Computed values

According to rMS-RPBEl, rhombohedral SrYB₂O₆ in #148 has a volume of 13.9 A^3/atom.